Computed values

Sr3Pd2Sb3 [Cmcm]
functional: r2SCAN+rVV10
elastic constant C44: 33.6 GPa
elastic constant C55: 36.9 GPa
elastic constant C66: 35.7 GPa

Pb6S5 [C2/m]
functional: r2SCAN+rVV10
elastic constant C11: 76.8 GPa
elastic constant C12: 23.9 GPa
elastic constant C13: 41.6 GPa
elastic constant C22: 75.4 GPa
elastic constant C23: 42.3 GPa
elastic constant C33: 64.4 GPa

Ti4Mn3Pt [Pmmm]
functional: r2SCAN meta-GGA
Fermi-level density of states g(E_F) in the presence of SOC: 0.46 per eV per atom
cohesive energy E_c including the spin-orbit interaction: 4.55 eV atom⁻¹

K2NaAsI6 [R3]
functional: r2SCAN+rVV10
band center ε_5p − E_VBM of occupied I states: -1.14 eV